With DFT (PBEsol), we obtain for a neutral Ca vacancy in Ca2SnBi4 in I4/mmm (28-atom cell, from the pure elements) (remark: doubtful) a defect formation energy of 2.26 eV.
With DFT (LDA), we obtain for a neutral Sn vacancy in a sheet of MnSnS4 (36-atom cell, from the pure elements) a defect formation energy of 2.36 eV.